Computed values

Compound & Case & Method & Remark & Initial-state O 1s binding energy relative to the average for oxygen in the defect-free film [eV] & ΔE$_B$(O 1s, initial state) with respect to the same site in the defect-free cell [eV] \\
\hline
amorphous InGaZnO4 (cooled at 270 K/ps) & O atom (bonded to 2 In and 1 Ga; to 3 In and 1 Ga without the defect; 3.57 Å from the defect) at an O vacancy (charge 0; the missing O was bonded to 1 In, 1 Ga and 1 Zn; nearest metals Zn at 1.3 Å, Ga at 2.0 Å, In at 2.4 Å, Ga at 3.2 Å and Ga at 3.5 Å) & r²SCAN & not checked against measurements; a learned potential made the glass; with the core hole its sign may differ & -0.23 & -0.14 \\